Computed values

According to DFT (r2SCAN), Al impurity at the Sigma 11 (332) symmetric tilt boundary about [1-10] in fcc Cu (one solute atom per 1.20 nm²) (remark: not checked against measurements) has a free-surface segregation energy, ΔE_seg^FS, relative to substitutional solute in bulk Cu, with the solute where cleavage leaves it (negative = segregation favored) of -0.16 eV.